{"formula": "Ga2 Se1 Te2", "sg": "Cc, No. 9", "case": "(010)-oriented surface, 7.0 Å thick film", "xc": "r²SCAN", "conduction band minimum below the vacuum level [eV]": 3.90}
{"formula": "Br2 Cl1 In1 Sr1", "sg": "P2_1/m, No. 11", "case": "(010)-oriented surface, 9.4 Å thick film", "xc": "HSE06", "conduction band minimum below the vacuum level [eV]": 2.02}